Computed values

* Hf3C2N in I4/mmm, (001) surface, 20.6 Å film: AM05 density of states N(E) averaged over approximately EF ± 0.2 eV 0.178 states/eV per atom
* NbWS₄ (niobium tungsten sulfide) in No. 51, two-dimensional crystal, 1 ML: DFT-PBE (remark: doubtful: it includes the strain energy of another functional's geometry) formation energy from the elements -0.93 eV per atom